Calculations on the (11-20) surface of TaNbC2 (P-6m2) (3.7 Å film) with PBEsol (remark: doubtful: it includes the strain energy of another functional's geometry) yield a γ_surf of 2.35 J/m2.
With PBEsol, we obtain for InCu3O2 (R-3m) an E_f of -0.43 eV per atom.
Calculations on a (110) slab of CsCl-type MgSc (10.1 Å thick layer) with PBEsol yield a work function φ of 3.77 eV.
With rSCAN, we obtain for the neutral Zn_i defect in Zn2Al5 (C2/m) (35-atom supercell, Zn-rich conditions) (remark: doubtful: it includes the strain energy of another functional's geometry) a formation energy of 1.20 eV.